## Pt3SSe7Ta in P3m1, #156, point defect V_Pt^{0} (site 3 of 3), 36-atom simulation cell, with respect to the elemental phases
PBE+D3(BJ) results
energy of formation: 3.02 eV

## Al8As5P3 in Cm, #8, point defect V_Al^{0} (site 5 of 8), 32-atom simulation cell, with respect to the elemental phases
PBE+D3(BJ) results
remark: doubtful: it includes the strain energy of another functional's geometry
energy of formation: 4.75 eV

## Mo3Si8W in C2/m, #12, point defect V_Si^{0} (site 4 of 4), 36-atom simulation cell, with respect to the elemental phases
PBEsol results
energy of formation: 3.19 eV

## TaC (tantalum(IV) carbide) in I4/mmm, #139, point defect O_i^{0}, biaxially strained by -2% in the (001) plane, supercell of 32 atoms, pure-element chemical potentials
PBE results
energy of formation: 2.87 eV

## GeN8Si5 in I-4, #82, point defect V_Si^{0} (site 2 of 2), 28-atom simulation cell, with respect to the elemental phases
LDA results
remark: doubtful: it includes the strain energy of another functional's geometry
energy of formation: 11.09 eV

## GaIn5P6 in P3m1, #156, point defect V_In^{0} (site 3 of 5), 36-atom simulation cell, with respect to the elemental phases
PET-OMat-S+D3(BJ) (machine-learned potential) results
energy of formation: 4.07 eV

## Ge15Si in Pm, #6, point defect V_Ge^{0} (site 15 of 15), 32-atom host supercell, Si-rich regime
MACE-MPA-0 (machine-learned potential) results
energy of formation: 1.91 eV

## Ge3Si in P63mc, neutral Si vacancy, 32-atom cell, Ge-rich
PBE results
remark: doubtful
energy of formation: 2.15 eV

## ilmenite-type lithium metaniobate in R-3, #148, point defect Nb_Li^{0}, 40-atom simulation cell, with respect to the elemental phases
PBEsol results
energy of formation: 2.56 eV

## Si6Ge5Sn in P3m1, neutral Si vacancy (site 2 of 6), 36-atom cell, from the pure elements
PET-OMat-S (machine-learned potential) results
energy of formation: 0.24 eV

## MgO2Zn in P3m1, #156, point defect V_Mg^{0} (site 1 of 3), 36-atom simulation cell, with respect to the elemental phases
LDA results
remark: doubtful: it includes the strain energy of another functional's geometry
energy of formation: 9.09 eV

## N4Nb3Ta in Imm2, #44, point defect V_N^{0} (next to 5 Nb and 1 Ta), 32-atom simulation cell, with respect to the elemental phases
PBEsol results
energy of formation: 3.14 eV

## AlGaIn2O6 in P-6m2, #187, point defect V_O^{0} (next to 1 Ga and 3 In), 30-atom simulation cell, with respect to the elemental phases
MACE-MPA-0 (machine-learned potential) results
energy of formation: 4.79 eV

## CsMnSb in P4/nmm, neutral Mn interstitial, 24-atom cell, from the pure elements
r2SCAN results
remark: doubtful: it includes the strain energy of another functional's geometry
energy of formation: 2.25 eV

## AgCuIn4 in I422, neutral In-on-Cu antisite, 24-atom cell, from the pure elements
PET-OMat-S (machine-learned potential) results
energy of formation: 0.09 eV

## Pt2Se6Sn in R-3, #148, point defect Se_Sn^{0}, 36-atom simulation cell, with respect to the elemental phases
LDA results
remark: doubtful: it includes the strain energy of another functional's geometry
energy of formation: 1.70 eV

## Hf3N5Zr2 in Immm, #71, point defect V_N^{0} (site 2 of 3), 30-atom simulation cell, with respect to the elemental phases
PBEsol results
energy of formation: 3.51 eV

## CGe4Si3 in P3m1, #156, point defect Ge_Si^{0} (site 3 of 3), 32-atom simulation cell, with respect to the elemental phases
PBE results
energy of formation: 0.05 eV

## As2CCa3V in P-6m2, #187, point defect As_C^{0}, 28-atom simulation cell, with respect to the elemental phases
r2SCAN results
remark: doubtful: it includes the strain energy of another functional's geometry
energy of formation: -2.33 eV

## MoAs (molybdenum monoarsenide) in P6_3/mmc, #194, point defect V_Mo^{0} (site 1 of 2), 32-atom host supercell, Mo-rich regime
SevenNet-l3i5 (machine-learned potential) results
energy of formation: -0.47 eV

## Ti3Al3Si2C4 in P3m1, neutral Si vacancy (site 2 of 2), 48-atom cell, from the pure elements
PBE results
remark: doubtful: it includes the strain energy of another functional's geometry
energy of formation: 0.68 eV

## HfO4Sn in Cmmm, #65, point defect V_O^{0} (next to 1 Hf and 2 Sn), in-plane biaxial strain of +1.6%, (100)-oriented ({110} in the tetragonal setting), supercell size 24 atoms, elemental reference states
LDA results
remark: doubtful: it includes the strain energy of another functional's geometry
energy of formation: 4.82 eV

## NaCl-type lanthanum monoselenide, point defect V_La^{0}, 32-atom host supercell, La-rich regime
rev-vdW-DF2 results
remark: doubtful: it includes the strain energy of another functional's geometry
energy of formation: 1.83 eV

## hexagonal close-packed yttrium, point defect C_i^{0}, 36-atom simulation cell, with respect to the elemental phases
PET-OMat-S (machine-learned potential) results
energy of formation: -0.63 eV